First-principles data

## Br3Te [Cm], at 1.5 GPa
SCAN+rVV10 results
volume per atom: 31.0 Å3/atom